Calculated properties

DFT-HSE06 predicts that Ga_Cd (site 3 of 3) in Cd₃Hg₄ZnS₈ (Pm) (1 in every 6 substituted) (remark: doubtful: it includes the strain energy of another functional's geometry) has a substitution energy of 0.92 eV.